C20H20Cl2N4PtS4 [P-1] by r2SCAN+rVV10 => elastic tensor component C<sub>45</sub> -0.4 GPa, elastic tensor component C<sub>46</sub> 1.1 GPa, elastic tensor component C<sub>56</sub> 1.3 GPa